{"formula": "one CO molecule on free-standing monolayer h-BN with a triangular nine-atom hole (six B and three N) whose 9 rim atoms each carry one H", "case": "in its physisorption well on the way in", "xc": "r2SCAN+rVV10", "distance d_CM along the surface normal from the sheet's mid-plane to the centre of mass [Å]": 1.84, "in-plane distance from the molecule's centre of mass to the defect centre [Å]": 1.58, "angle between the line from the molecule's O to its C and the normal that points away from the sheet [degrees]": 115, "Bader charge of the molecule [e]": -0.01, "smallest separation between carbon in the molecule and nitrogen in the sheet [Å]": 3.21, "smallest separation between carbon in the molecule and hydrogen in the sheet [Å]": 2.85}